First-principles data

| Compound | Symmetry | Case | Method | Remark | Mean density of states in a window of roughly ±0.4 eV centred on EF [states/eV per atom] |
|---|---|---|---|---|---|
| Co4Nb2Si4TaTi | Pmm2 | - | hybrid DFT (HSE06) | - | 0.493 |
| La4B2N5 | C2/m | - | DFT (PBEsol) | - | 0.141 |
| PdSe2 | Pa-3 | Co substituting for Pd, 12.5% Co | rev-vdW-DF2 | - | 0.598 |
| TiSi2 | C2/c | Pd substituting for Si (12-fold site), 1 in 20 | hybrid DFT (HSE06) | - | 0.252 |
| Ag3BiSe4 | Pmn2_1 | neutral Ag monovacancy (VAg) (site 1 of 2), 32-atom cell | BEEF-vdW | doubtful: the cells may differ in a second way, such as a distortion that only some of them made, so their differences needn't come from the stated change | 0.627 |
| Co2Si3Ti3 | Cmcm | - | r²SCAN+rVV10 | - | 0.731 |
| AlC2Ta2Zr | P6_3/mmc | neutral O at an interstitial site (O(i)), 48-atom cell | HSE03 | doubtful: the average over energy may be far from the value at the Fermi level itself, and can even change the other way | 0.244 |
| Ga5InSr5 | P-6m2 | - | r²SCAN+D3(BJ)+SOC | - | 0.511 |
| V2Ir3Al | P4/mmm | Sn substituting for Al, 1 in 4 | optB88-vdW | - | 0.802 |
| InAlPSb | P3m1 | neutral In vacancy, 36-atom cell | DFT (r2SCAN) | - | 0.169 |
| Al3NiPt2Zr3 | P-62m | - | DFT (r2SCAN) | - | 0.400 |
| BCaPt3 | P-6m2 | Ga atom occupying a B lattice site (GaB), 1 in 6 | DFT (LDA) | - | 0.256 |